Relaxed structures from a DFT study of Ni at the coincidence interface of Mo(110) with Si-terminated 3C-SiC(111)

They can include metastable forms and reference structures, such as a clean host or a free molecule. Learned potentials proposed many of the starting structures, and made any amorphous part.

A slab (C40Mo69NiSi40, net moment 2 μB), relaxed in r2SCAN with the first 32 atoms held:
150
Lattice="-2.7286 7.7175 0 -10.9142 0 0 0 0 34.14" pbc="T T F"
Si -5.492 0.038 13.994
Si -0.035 0.038 13.994
Si -10.912 3.148 14.042
Si -5.455 3.148 14.042
Si -8.202 4.701 14.045
Si -2.745 4.701 14.045
Si -10.917 6.227 13.978
Si -5.46 6.227 13.978
Si -8.182 1.572 14.055
Si -2.725 1.572 14.055
C -7.278 0.025 14.513
C -1.821 0.025 14.513
C -10.006 4.699 14.537
C -4.549 4.699 14.537
C -12.711 6.24 14.628
C -7.254 6.24 14.628
C -7.26 3.145 14.731
C -1.803 3.145 14.731
C -10.028 1.592 14.758
C -4.571 1.592 14.758
Mo -12.339 5.031 16.548
Mo -6.882 5.031 16.548
Mo -11.343 2.441 16.65
Mo -8.581 2.448 16.601
Mo -5.886 2.441 16.65
Mo -3.124 2.448 16.601
Mo -13.046 7.61 16.584
Mo -10.358 7.602 16.65
Mo -7.589 7.61 16.584
Mo -4.901 7.602 16.65
Mo -9.587 5.02 16.657
Mo -4.13 5.02 16.657
Si -5.511 0.048 6.502
Si -0.054 0.048 6.502
Si -8.242 1.587 6.505
Si -2.785 1.587 6.505
Si -10.97 3.136 6.501
Si -5.513 3.136 6.501
Si -8.239 4.677 6.5
Si -2.782 4.677 6.5
Si -10.966 6.224 6.502
Si -5.509 6.224 6.502
C -7.318 0.047 7.099
C -1.861 0.047 7.099
C -10.051 1.594 7.099
C -4.594 1.594 7.099
C -7.324 3.131 7.096
C -1.867 3.131 7.096
C -10.049 4.68 7.095
C -4.592 4.68 7.095
C -12.776 6.221 7.095
C -7.319 6.221 7.094
Si -7.311 0.047 8.999
Si -1.854 0.047 8.999
Si -10.044 1.594 9.001
Si -4.587 1.594 9.001
Si -7.317 3.132 8.998
Si -1.86 3.132 8.998
Si -10.041 4.679 8.997
Si -4.584 4.679 8.997
Si -12.766 6.221 8.996
Si -7.309 6.221 8.996
C -9.122 0.054 9.606
C -3.665 0.054 9.605
C -6.401 1.59 9.62
C -0.944 1.59 9.62
C -9.128 3.137 9.62
C -3.671 3.137 9.62
C -11.853 4.671 9.606
C -6.395 4.671 9.606
C -9.118 6.221 9.612
C -3.66 6.221 9.612
Si -3.655 0.05 11.498
Si -9.112 0.05 11.498
Si -6.395 1.593 11.516
Si -0.938 1.593 11.516
Si -9.121 3.14 11.52
Si -3.664 3.14 11.52
Si -11.844 4.674 11.501
Si -6.387 4.675 11.5
Si -9.115 6.217 11.507
Si -3.658 6.217 11.507
C -10.914 0.053 12.111
C -5.456 0.053 12.111
C -8.213 1.604 12.144
C -2.756 1.604 12.143
C -10.937 3.124 12.139
C -5.48 3.124 12.139
C -8.185 4.675 12.132
C -2.728 4.674 12.132
C -10.934 6.219 12.082
C -5.477 6.219 12.082
Mo -9.496 1.161 18.835
Mo -6.762 1.178 18.795
Mo -4.042 1.16 18.835
Mo -1.301 1.177 18.795
Mo -10.44 3.725 18.787
Mo -7.705 3.746 18.823
Mo -4.986 3.726 18.781
Mo -2.248 3.744 18.822
Mo -11.348 6.297 18.823
Mo -8.592 6.313 18.839
Mo -5.893 6.301 18.824
Mo -3.13 6.312 18.837
Mo -11.335 2.449 21.039
Mo -8.603 2.449 21.037
Mo -5.872 2.452 21.04
Mo -3.147 2.452 21.018
Mo -12.229 5.016 21.044
Mo -6.777 5.018 21.029
Mo -4.051 5.032 21.047
Mo -13.145 7.595 21.033
Mo -7.703 7.601 21.039
Mo -9.516 5.035 21.054
Mo -10.421 7.589 21.067
Mo -4.966 7.59 21.057
Mo -6.791 1.141 23.287
Mo -9.519 1.164 23.276
Mo -4.061 1.152 23.269
Mo -1.325 1.166 23.254
Mo -10.417 3.743 23.285
Mo -7.699 3.735 23.263
Mo -4.96 3.738 23.251
Mo -2.224 3.745 23.273
Mo -11.333 6.32 23.291
Mo -8.598 6.301 23.277
Mo -5.886 6.318 23.255
Mo -3.136 6.302 23.262
Mo -5.858 2.485 25.437
Mo -8.568 2.441 25.5
Mo -3.142 2.432 25.518
Mo -11.325 2.454 25.498
Mo -9.525 5.017 25.504
Mo -6.82 5.04 25.499
Mo -4.056 5.03 25.483
Mo -10.424 7.543 25.508
Mo -13.13 7.596 25.529
Mo -4.965 7.583 25.486
Mo -12.257 5.024 25.556
Mo -7.728 7.615 25.555
Ni -6.805 1.401 27.368
Mo -7.695 3.796 27.55
Mo -4.007 1.145 27.572
Mo -1.318 1.129 27.649
Mo -9.594 1.255 27.603
Mo -10.376 3.596 27.577
Mo -5.041 3.725 27.572
Mo -2.299 3.68 27.577
Mo -5.762 6.267 27.626
Mo -3.26 6.321 27.63

A slab (C40Mo69NiSi40, net moment 5.9 μB), relaxed in r2SCAN with the first 32 atoms held:
150
Lattice="-2.7286 7.7175 0 -10.9142 0 0 0 0 34.14" pbc="T T F"
Si -5.492 0.038 13.994
Si -0.035 0.038 13.994
Si -10.912 3.148 14.042
Si -5.455 3.148 14.042
Si -8.202 4.701 14.045
Si -2.745 4.701 14.045
Si -10.917 6.227 13.978
Si -5.46 6.227 13.978
Si -8.182 1.572 14.055
Si -2.725 1.572 14.055
C -7.278 0.025 14.513
C -1.821 0.025 14.513
C -10.006 4.699 14.537
C -4.549 4.699 14.537
C -12.711 6.24 14.628
C -7.254 6.24 14.628
C -7.26 3.145 14.731
C -1.803 3.145 14.731
C -10.028 1.592 14.758
C -4.571 1.592 14.758
Mo -12.339 5.031 16.548
Mo -6.882 5.031 16.548
Mo -11.343 2.441 16.65
Mo -8.581 2.448 16.601
Mo -5.886 2.441 16.65
Mo -3.124 2.448 16.601
Mo -13.046 7.61 16.584
Mo -10.358 7.602 16.65
Mo -7.589 7.61 16.584
Mo -4.901 7.602 16.65
Mo -9.587 5.02 16.657
Mo -4.13 5.02 16.657
Ni -7.319 0.049 5.106
Si -5.533 0.048 6.5
Si -0.044 0.048 6.493
Si -8.233 1.578 6.499
Si -2.784 1.585 6.502
Si -10.968 3.138 6.497
Si -5.519 3.133 6.491
Si -8.245 4.678 6.491
Si -2.78 4.676 6.496
Si -10.958 6.235 6.498
Si -5.509 6.224 6.499
C -1.856 0.047 7.092
C -10.047 1.596 7.09
C -4.597 1.589 7.084
C -7.329 3.133 7.089
C -1.866 3.13 7.091
C -10.053 4.682 7.09
C -4.593 4.677 7.087
C -12.772 6.219 7.087
C -7.322 6.226 7.078
C -7.324 0.048 7.207
Si -7.312 0.047 9.044
Si -1.852 0.047 8.992
Si -10.041 1.593 8.997
Si -4.59 1.593 8.994
Si -7.318 3.131 8.994
Si -1.86 3.132 8.994
Si -10.041 4.68 8.996
Si -4.584 4.678 8.99
Si -12.764 6.222 8.994
Si -7.311 6.222 8.989
C -9.128 0.054 9.619
C -3.665 0.053 9.599
C -6.399 1.595 9.631
C -0.942 1.59 9.615
C -9.128 3.137 9.617
C -3.672 3.136 9.614
C -11.852 4.671 9.604
C -6.396 4.672 9.599
C -9.115 6.216 9.624
C -3.66 6.22 9.607
Si -9.116 0.05 11.505
Si -3.655 0.05 11.494
Si -6.392 1.597 11.521
Si -0.937 1.593 11.513
Si -9.12 3.139 11.518
Si -3.664 3.14 11.516
Si -11.844 4.675 11.499
Si -6.387 4.675 11.497
Si -9.112 6.213 11.513
Si -3.658 6.216 11.504
C -10.917 0.052 12.114
C -5.455 0.053 12.113
C -8.213 1.605 12.145
C -2.756 1.604 12.141
C -10.936 3.123 12.138
C -5.478 3.127 12.141
C -8.183 4.672 12.134
C -2.728 4.674 12.13
C -10.934 6.219 12.084
C -5.477 6.219 12.08
Mo -9.495 1.16 18.833
Mo -6.76 1.177 18.795
Mo -4.04 1.159 18.834
Mo -1.3 1.175 18.796
Mo -10.438 3.722 18.786
Mo -7.704 3.746 18.823
Mo -4.985 3.724 18.782
Mo -2.246 3.744 18.823
Mo -11.346 6.297 18.822
Mo -8.59 6.31 18.841
Mo -5.892 6.299 18.823
Mo -3.131 6.31 18.837
Mo -11.334 2.448 21.033
Mo -8.598 2.446 21.037
Mo -5.868 2.45 21.047
Mo -3.149 2.453 21.018
Mo -12.228 5.012 21.04
Mo -6.771 5.012 21.032
Mo -4.049 5.033 21.043
Mo -13.139 7.592 21.035
Mo -7.699 7.6 21.037
Mo -9.512 5.033 21.058
Mo -10.418 7.587 21.063
Mo -4.966 7.588 21.059
Mo -1.319 1.168 23.244
Mo -5.876 6.308 23.249
Mo -6.787 1.14 23.288
Mo -9.523 1.171 23.265
Mo -4.062 1.151 23.281
Mo -10.415 3.747 23.277
Mo -7.69 3.727 23.279
Mo -4.962 3.72 23.275
Mo -2.223 3.75 23.263
Mo -11.323 6.332 23.297
Mo -8.584 6.296 23.266
Mo -3.132 6.303 23.258
Mo -10.4 7.568 25.444
Mo -8.561 2.434 25.514
Mo -5.892 2.44 25.538
Mo -3.124 2.432 25.513
Mo -11.327 2.473 25.477
Mo -12.248 5.041 25.549
Mo -9.515 5.03 25.502
Mo -6.81 5.038 25.495
Mo -4.059 5.01 25.489
Mo -13.137 7.603 25.523
Mo -7.701 7.612 25.516
Mo -4.944 7.582 25.481
Mo -3.957 1.174 27.534
Mo -7.658 3.775 27.488
Mo -1.283 1.133 27.65
Mo -9.676 1.303 27.605
Mo -10.427 3.636 27.567
Mo -2.26 3.708 27.573
Mo -4.977 3.767 27.577
Mo -5.768 6.287 27.602
Mo -3.234 6.335 27.631

A slab (C40Mo69NiSi40, net moment 2 μB), relaxed in r2SCAN with the first 32 atoms held:
150
Lattice="-2.7286 7.7175 0 -10.9142 0 0 0 0 34.14" pbc="T T F"
Si -5.492 0.038 13.994
Si -0.035 0.038 13.994
Si -10.912 3.148 14.042
Si -5.455 3.148 14.042
Si -8.202 4.701 14.045
Si -2.745 4.701 14.045
Si -10.917 6.227 13.978
Si -5.46 6.227 13.978
Si -8.182 1.572 14.055
Si -2.725 1.572 14.055
C -7.278 0.025 14.513
C -1.821 0.025 14.513
C -10.006 4.699 14.537
C -4.549 4.699 14.537
C -12.711 6.24 14.628
C -7.254 6.24 14.628
C -7.26 3.145 14.731
C -1.803 3.145 14.731
C -10.028 1.592 14.758
C -4.571 1.592 14.758
Mo -12.339 5.031 16.548
Mo -6.882 5.031 16.548
Mo -11.343 2.441 16.65
Mo -8.581 2.448 16.601
Mo -5.886 2.441 16.65
Mo -3.124 2.448 16.601
Mo -13.046 7.61 16.584
Mo -10.358 7.602 16.65
Mo -7.589 7.61 16.584
Mo -4.901 7.602 16.65
Mo -9.587 5.02 16.657
Mo -4.13 5.02 16.657
Si -5.511 0.048 6.502
Si -0.054 0.048 6.502
Si -8.242 1.587 6.505
Si -2.785 1.587 6.505
Si -10.97 3.136 6.501
Si -5.512 3.136 6.501
Si -8.239 4.677 6.5
Si -2.782 4.677 6.5
Si -10.966 6.224 6.502
Si -5.509 6.224 6.502
C -7.318 0.047 7.099
C -1.861 0.047 7.099
C -10.051 1.594 7.099
C -4.594 1.594 7.099
C -7.324 3.131 7.096
C -1.867 3.131 7.096
C -10.049 4.68 7.095
C -4.592 4.68 7.095
C -12.776 6.221 7.094
C -7.318 6.221 7.094
Si -7.311 0.047 8.998
Si -1.854 0.047 8.998
Si -10.044 1.594 9.001
Si -4.587 1.594 9.001
Si -7.317 3.132 8.998
Si -1.86 3.132 8.998
Si -10.041 4.679 8.997
Si -4.584 4.679 8.997
Si -12.766 6.221 8.996
Si -7.309 6.221 8.996
C -9.122 0.054 9.605
C -3.665 0.054 9.605
C -6.401 1.59 9.619
C -0.944 1.59 9.62
C -9.128 3.137 9.62
C -3.671 3.137 9.62
C -11.852 4.671 9.606
C -6.395 4.671 9.606
C -9.117 6.221 9.611
C -3.66 6.221 9.612
Si -3.655 0.05 11.498
Si -9.112 0.05 11.498
Si -6.395 1.593 11.516
Si -0.937 1.593 11.516
Si -9.121 3.14 11.52
Si -3.664 3.14 11.52
Si -11.844 4.675 11.501
Si -6.387 4.675 11.5
Si -9.115 6.217 11.507
Si -3.658 6.217 11.507
C -10.913 0.053 12.111
C -5.456 0.053 12.111
C -8.213 1.605 12.144
C -2.756 1.604 12.143
C -10.937 3.124 12.139
C -5.48 3.124 12.139
C -8.185 4.675 12.132
C -2.728 4.674 12.132
C -10.934 6.219 12.082
C -5.477 6.219 12.082
Mo -9.497 1.16 18.834
Mo -6.762 1.179 18.797
Mo -4.041 1.159 18.836
Mo -1.302 1.177 18.792
Mo -10.44 3.726 18.786
Mo -7.705 3.745 18.825
Mo -4.987 3.726 18.785
Mo -2.248 3.745 18.823
Mo -11.347 6.298 18.822
Mo -8.591 6.313 18.838
Mo -5.893 6.298 18.823
Mo -3.133 6.312 18.841
Mo -11.335 2.449 21.042
Mo -5.871 2.449 21.039
Mo -8.604 2.452 21.036
Mo -3.146 2.451 21.014
Mo -12.227 5.015 21.045
Mo -6.784 5.02 21.032
Mo -4.057 5.027 21.049
Mo -13.15 7.593 21.023
Mo -7.702 7.598 21.044
Mo -9.515 5.036 21.053
Mo -10.421 7.586 21.059
Mo -4.968 7.592 21.063
Mo -6.787 1.149 23.273
Mo -9.509 1.164 23.272
Mo -4.069 1.159 23.274
Mo -1.329 1.165 23.253
Mo -7.69 3.742 23.273
Mo -4.958 3.73 23.263
Mo -2.227 3.743 23.27
Mo -10.414 3.755 23.276
Mo -11.337 6.321 23.293
Mo -8.604 6.299 23.287
Mo -5.887 6.307 23.256
Mo -3.134 6.307 23.253
Mo -4.976 7.566 25.441
Mo -8.595 2.442 25.486
Mo -3.124 2.435 25.53
Mo -11.308 2.47 25.472
Mo -5.885 2.452 25.494
Mo -12.254 5.03 25.547
Mo -9.525 5.019 25.539
Mo -6.803 5.029 25.521
Mo -4.046 5.026 25.477
Mo -13.159 7.6 25.511
Mo -10.412 7.59 25.524
Mo -7.701 7.596 25.552
Ni -1.368 1.124 27.418
Mo -9.536 1.225 27.542
Mo -10.443 3.57 27.527
Mo -4.052 1.23 27.575
Mo -6.794 1.297 27.589
Mo -7.572 3.667 27.625
Mo -4.98 3.772 27.628
Mo -2.305 3.754 27.58
Mo -5.731 6.345 27.573
Mo -3.206 6.3 27.572

A slab (C40Mo69NiSi40, net moment 2 μB), relaxed in r2SCAN with the first 32 atoms held:
150
Lattice="-2.7286 7.7175 0 -10.9142 0 0 0 0 34.14" pbc="T T F"
Si -5.492 0.038 13.994
Si -0.035 0.038 13.994
Si -10.912 3.148 14.042
Si -5.455 3.148 14.042
Si -8.202 4.701 14.045
Si -2.745 4.701 14.045
Si -10.917 6.227 13.978
Si -5.46 6.227 13.978
Si -8.182 1.572 14.055
Si -2.725 1.572 14.055
C -7.278 0.025 14.513
C -1.821 0.025 14.513
C -10.006 4.699 14.537
C -4.549 4.699 14.537
C -12.711 6.24 14.628
C -7.254 6.24 14.628
C -7.26 3.145 14.731
C -1.803 3.145 14.731
C -10.028 1.592 14.758
C -4.571 1.592 14.758
Mo -12.339 5.031 16.548
Mo -6.882 5.031 16.548
Mo -11.343 2.441 16.65
Mo -8.581 2.448 16.601
Mo -5.886 2.441 16.65
Mo -3.124 2.448 16.601
Mo -13.046 7.61 16.584
Mo -10.358 7.602 16.65
Mo -7.589 7.61 16.584
Mo -4.901 7.602 16.65
Mo -9.587 5.02 16.657
Mo -4.13 5.02 16.657
Si -5.511 0.048 6.502
Si -0.054 0.048 6.502
Si -8.242 1.587 6.505
Si -2.785 1.587 6.505
Si -10.969 3.136 6.501
Si -5.512 3.136 6.501
Si -8.239 4.677 6.5
Si -2.782 4.677 6.5
Si -10.966 6.224 6.502
Si -5.509 6.224 6.502
C -7.318 0.047 7.099
C -1.861 0.047 7.099
C -10.051 1.593 7.099
C -4.594 1.593 7.099
C -7.324 3.131 7.096
C -1.867 3.131 7.096
C -10.049 4.68 7.095
C -4.592 4.68 7.095
C -12.776 6.221 7.094
C -7.318 6.221 7.094
Si -7.311 0.047 8.998
Si -1.854 0.047 8.998
Si -10.044 1.594 9.001
Si -4.587 1.594 9.001
Si -7.317 3.132 8.998
Si -1.86 3.132 8.998
Si -10.041 4.679 8.997
Si -4.584 4.679 8.997
Si -12.766 6.221 8.996
Si -7.309 6.221 8.996
C -9.122 0.053 9.606
C -3.665 0.053 9.605
C -6.401 1.59 9.619
C -0.944 1.59 9.619
C -9.128 3.137 9.62
C -3.671 3.137 9.62
C -11.852 4.671 9.606
C -6.395 4.671 9.606
C -9.117 6.221 9.611
C -3.66 6.221 9.612
Si -9.112 0.05 11.498
Si -3.655 0.05 11.498
Si -6.395 1.593 11.516
Si -0.937 1.593 11.516
Si -9.121 3.14 11.52
Si -3.664 3.14 11.52
Si -11.844 4.674 11.501
Si -6.387 4.674 11.5
Si -9.115 6.217 11.507
Si -3.658 6.217 11.507
C -10.913 0.052 12.111
C -5.456 0.052 12.111
C -8.213 1.604 12.144
C -2.756 1.604 12.143
C -10.937 3.123 12.139
C -5.48 3.124 12.139
C -8.185 4.675 12.132
C -2.728 4.674 12.132
C -10.934 6.219 12.082
C -5.477 6.219 12.082
Mo -9.497 1.157 18.831
Mo -6.761 1.178 18.796
Mo -4.04 1.157 18.834
Mo -1.301 1.176 18.793
Mo -10.44 3.722 18.787
Mo -7.706 3.745 18.822
Mo -4.987 3.725 18.783
Mo -2.249 3.742 18.823
Mo -11.345 6.296 18.823
Mo -8.592 6.31 18.837
Mo -5.89 6.299 18.826
Mo -3.131 6.31 18.84
Mo -11.333 2.444 21.04
Mo -8.602 2.447 21.038
Mo -5.87 2.448 21.035
Mo -3.144 2.448 21.015
Mo -12.227 5.013 21.046
Mo -6.783 5.017 21.033
Mo -13.147 7.589 21.024
Mo -7.699 7.599 21.04
Mo -9.511 5.031 21.053
Mo -4.053 5.024 21.054
Mo -10.423 7.584 21.06
Mo -4.967 7.588 21.057
Mo -4.963 3.734 23.25
Mo -6.789 1.143 23.271
Mo -9.517 1.154 23.271
Mo -4.066 1.158 23.278
Mo -1.326 1.162 23.252
Mo -10.416 3.746 23.276
Mo -7.686 3.736 23.277
Mo -2.227 3.742 23.275
Mo -11.329 6.308 23.289
Mo -8.606 6.294 23.278
Mo -5.876 6.311 23.254
Mo -3.135 6.306 23.265
Mo -8.616 2.421 25.453
Mo -3.14 2.449 25.505
Mo -11.328 2.456 25.501
Mo -5.907 2.457 25.512
Mo -12.228 5.03 25.539
Mo -9.501 5.001 25.522
Mo -4.062 5.018 25.498
Mo -6.796 5.066 25.492
Mo -13.133 7.576 25.523
Mo -10.383 7.58 25.536
Mo -7.706 7.59 25.51
Mo -4.956 7.583 25.5
Ni -7.666 3.639 27.388
Mo -6.689 1.248 27.548
Mo -1.317 1.131 27.627
Mo -4.024 1.178 27.571
Mo -9.533 1.279 27.553
Mo -10.409 3.613 27.569
Mo -4.979 3.737 27.603
Mo -2.27 3.699 27.581
Mo -5.826 6.262 27.59
Mo -3.256 6.288 27.611

A slab (C40Mo69NiSi40, net moment 2 μB), relaxed in r2SCAN with the first 32 atoms held:
150
Lattice="-2.7286 7.7175 0 -10.9142 0 0 0 0 34.14" pbc="T T F"
Si -5.492 0.038 13.994
Si -0.035 0.038 13.994
Si -10.912 3.148 14.042
Si -5.455 3.148 14.042
Si -8.202 4.701 14.045
Si -2.745 4.701 14.045
Si -10.917 6.227 13.978
Si -5.46 6.227 13.978
Si -8.182 1.572 14.055
Si -2.725 1.572 14.055
C -7.278 0.025 14.513
C -1.821 0.025 14.513
C -10.006 4.699 14.537
C -4.549 4.699 14.537
C -12.711 6.24 14.628
C -7.254 6.24 14.628
C -7.26 3.145 14.731
C -1.803 3.145 14.731
C -10.028 1.592 14.758
C -4.571 1.592 14.758
Mo -12.339 5.031 16.548
Mo -6.882 5.031 16.548
Mo -11.343 2.441 16.65
Mo -8.581 2.448 16.601
Mo -5.886 2.441 16.65
Mo -3.124 2.448 16.601
Mo -13.046 7.61 16.584
Mo -10.358 7.602 16.65
Mo -7.589 7.61 16.584
Mo -4.901 7.602 16.65
Mo -9.587 5.02 16.657
Mo -4.13 5.02 16.657
Si -5.511 0.048 6.502
Si -0.054 0.048 6.502
Si -8.242 1.587 6.505
Si -2.785 1.587 6.505
Si -10.969 3.136 6.501
Si -5.512 3.136 6.501
Si -8.239 4.677 6.5
Si -2.782 4.677 6.5
Si -10.966 6.224 6.502
Si -5.509 6.224 6.502
C -7.318 0.047 7.099
C -1.861 0.047 7.099
C -10.051 1.594 7.099
C -4.594 1.594 7.099
C -7.324 3.131 7.096
C -1.867 3.131 7.096
C -10.049 4.68 7.095
C -4.592 4.68 7.095
C -12.776 6.221 7.094
C -7.318 6.221 7.094
Si -7.311 0.047 8.998
Si -1.854 0.047 8.998
Si -10.044 1.594 9.001
Si -4.587 1.594 9.001
Si -7.317 3.132 8.998
Si -1.86 3.132 8.998
Si -10.041 4.679 8.997
Si -4.584 4.679 8.997
Si -12.766 6.221 8.996
Si -7.309 6.221 8.996
C -9.122 0.054 9.605
C -3.665 0.054 9.605
C -6.401 1.59 9.619
C -0.944 1.59 9.619
C -9.128 3.137 9.62
C -3.671 3.137 9.62
C -11.852 4.671 9.606
C -6.395 4.671 9.606
C -9.117 6.221 9.611
C -3.66 6.221 9.612
Si -3.655 0.05 11.498
Si -9.112 0.05 11.498
Si -6.395 1.593 11.516
Si -0.937 1.593 11.516
Si -9.121 3.14 11.52
Si -3.664 3.14 11.52
Si -11.844 4.675 11.501
Si -6.387 4.675 11.5
Si -9.115 6.217 11.507
Si -3.658 6.217 11.507
C -10.913 0.052 12.111
C -5.456 0.053 12.111
C -8.213 1.604 12.143
C -2.756 1.604 12.143
C -10.937 3.124 12.139
C -5.48 3.124 12.139
C -8.185 4.675 12.132
C -2.728 4.674 12.132
C -10.934 6.219 12.082
C -5.477 6.219 12.082
Mo -9.496 1.159 18.834
Mo -6.761 1.179 18.794
Mo -4.041 1.16 18.837
Mo -1.301 1.177 18.791
Mo -10.441 3.726 18.787
Mo -7.708 3.745 18.819
Mo -4.988 3.727 18.784
Mo -2.249 3.746 18.823
Mo -11.347 6.299 18.826
Mo -8.591 6.314 18.838
Mo -5.892 6.298 18.828
Mo -3.133 6.312 18.839
Mo -11.335 2.45 21.034
Mo -8.602 2.449 21.034
Mo -5.876 2.453 21.039
Mo -3.144 2.451 21.015
Mo -12.229 5.015 21.045
Mo -6.783 5.024 21.035
Mo -13.151 7.596 21.028
Mo -7.703 7.601 21.041
Mo -9.512 5.033 21.054
Mo -4.056 5.027 21.051
Mo -10.423 7.584 21.057
Mo -4.968 7.59 21.064
Mo -1.322 1.169 23.245
Mo -6.785 1.147 23.286
Mo -9.515 1.163 23.272
Mo -4.071 1.157 23.269
Mo -10.422 3.746 23.275
Mo -7.699 3.732 23.274
Mo -4.966 3.734 23.25
Mo -2.235 3.746 23.276
Mo -11.334 6.321 23.279
Mo -8.606 6.301 23.287
Mo -5.886 6.309 23.263
Mo -3.137 6.305 23.257
Mo -11.321 2.449 25.494
Mo -5.885 2.448 25.507
Mo -3.166 2.446 25.51
Mo -8.603 2.455 25.493
Mo -12.239 5.03 25.531
Mo -9.532 5.034 25.514
Mo -6.824 5.018 25.498
Mo -4.076 5.041 25.506
Mo -13.125 7.574 25.521
Mo -10.405 7.6 25.528
Mo -4.956 7.612 25.453
Mo -7.669 7.573 25.55
Ni -5.708 6.333 27.412
Mo -1.345 1.076 27.584
Mo -9.619 1.229 27.61
Mo -4.044 1.197 27.582
Mo -6.802 1.318 27.566
Mo -10.421 3.605 27.561
Mo -7.602 3.725 27.574
Mo -2.296 3.723 27.577
Mo -4.937 3.752 27.621
Mo -3.145 6.249 27.586

A slab (C40Mo69NiSi40, net moment 9.8 μB), relaxed in r2SCAN with the first 32 atoms held:
150
Lattice="-2.7286 7.7175 0 -10.9142 0 0 0 0 34.14" pbc="T T F"
Si -5.492 0.038 13.994
Si -0.035 0.038 13.994
Si -10.912 3.148 14.042
Si -5.455 3.148 14.042
Si -8.202 4.701 14.045
Si -2.745 4.701 14.045
Si -10.917 6.227 13.978
Si -5.46 6.227 13.978
Si -8.182 1.572 14.055
Si -2.725 1.572 14.055
C -7.278 0.025 14.513
C -1.821 0.025 14.513
C -10.006 4.699 14.537
C -4.549 4.699 14.537
C -12.711 6.24 14.628
C -7.254 6.24 14.628
C -7.26 3.145 14.731
C -1.803 3.145 14.731
C -10.028 1.592 14.758
C -4.571 1.592 14.758
Mo -12.339 5.031 16.548
Mo -6.882 5.031 16.548
Mo -11.343 2.441 16.65
Mo -8.581 2.448 16.601
Mo -5.886 2.441 16.65
Mo -3.124 2.448 16.601
Mo -13.046 7.61 16.584
Mo -10.358 7.602 16.65
Mo -7.589 7.61 16.584
Mo -4.901 7.602 16.65
Mo -9.587 5.02 16.657
Mo -4.13 5.02 16.657
Si -5.51 0.048 6.498
Si -0.052 0.048 6.498
Si -8.241 1.59 6.499
Si -2.784 1.59 6.499
Si -10.969 3.135 6.498
Si -5.512 3.135 6.498
Si -8.239 4.677 6.498
Si -2.781 4.677 6.498
Si -10.966 6.222 6.497
Si -5.509 6.222 6.497
C -7.32 0.047 7.096
C -1.863 0.047 7.096
C -10.052 1.593 7.099
C -4.595 1.593 7.099
C -7.324 3.133 7.097
C -1.866 3.133 7.097
C -10.049 4.678 7.096
C -4.592 4.678 7.096
C -12.776 6.222 7.095
C -7.319 6.222 7.094
Si -7.312 0.047 8.998
Si -1.855 0.047 8.998
Si -10.045 1.594 9.001
Si -4.588 1.594 9.001
Si -7.317 3.133 8.999
Si -1.86 3.133 8.999
Si -10.041 4.678 8.998
Si -4.584 4.678 8.998
Si -12.767 6.221 8.997
Si -7.31 6.221 8.997
C -9.122 0.054 9.605
C -3.665 0.053 9.605
C -6.402 1.59 9.618
C -0.944 1.59 9.618
C -9.128 3.137 9.62
C -3.671 3.137 9.62
C -11.853 4.672 9.606
C -6.395 4.672 9.606
C -9.118 6.221 9.61
C -3.661 6.221 9.61
Si -3.655 0.05 11.498
Si -9.112 0.05 11.498
Si -6.395 1.593 11.515
Si -0.938 1.593 11.516
Si -9.121 3.14 11.52
Si -3.664 3.14 11.52
Si -11.844 4.675 11.501
Si -6.387 4.675 11.5
Si -9.115 6.217 11.507
Si -3.658 6.217 11.507
C -10.914 0.052 12.11
C -5.456 0.053 12.11
C -8.213 1.604 12.143
C -2.756 1.604 12.143
C -10.937 3.124 12.138
C -5.48 3.124 12.138
C -8.185 4.675 12.131
C -2.728 4.674 12.131
C -10.934 6.219 12.081
C -5.477 6.219 12.081
Mo -9.496 1.161 18.835
Mo -6.759 1.179 18.797
Mo -4.04 1.159 18.834
Mo -1.301 1.178 18.793
Mo -10.439 3.725 18.785
Mo -7.704 3.746 18.821
Mo -4.984 3.727 18.784
Mo -2.248 3.746 18.82
Mo -11.346 6.299 18.826
Mo -8.591 6.312 18.834
Mo -5.891 6.3 18.828
Mo -3.131 6.314 18.837
Mo -8.602 2.449 21.036
Mo -3.145 2.45 21.018
Mo -11.332 2.453 21.04
Mo -5.872 2.451 21.037
Mo -12.226 5.018 21.039
Mo -6.784 5.024 21.029
Mo -13.147 7.594 21.027
Mo -7.698 7.603 21.048
Mo -9.51 5.034 21.051
Mo -4.047 5.026 21.053
Mo -10.419 7.584 21.061
Mo -4.965 7.59 21.058
Mo -1.322 1.162 23.247
Mo -4.965 3.735 23.242
Mo -6.786 1.15 23.279
Mo -4.065 1.15 23.282
Mo -9.51 1.163 23.273
Mo -10.412 3.75 23.278
Mo -7.686 3.732 23.282
Mo -2.221 3.748 23.272
Mo -11.329 6.317 23.286
Mo -8.603 6.295 23.284
Mo -5.876 6.31 23.255
Mo -3.144 6.309 23.264
Mo -8.595 2.449 25.482
Mo -5.851 2.426 25.502
Mo -11.314 2.452 25.492
Mo -3.115 2.494 25.453
Mo -12.226 5.038 25.543
Mo -9.527 5.026 25.53
Mo -6.791 5.021 25.504
Mo -4.066 5.027 25.474
Mo -7.716 7.537 25.509
Mo -13.14 7.591 25.506
Mo -10.407 7.596 25.537
Mo -4.984 7.608 25.498
Ni -3.999 1.201 27.353
Mo -2.326 3.658 27.536
Mo -1.29 1.116 27.634
Mo -9.619 1.238 27.62
Mo -6.769 1.307 27.559
Mo -10.404 3.585 27.584
Mo -7.612 3.638 27.597
Mo -4.997 3.782 27.635
Mo -3.287 6.324 27.645
Mo -5.695 6.268 27.656
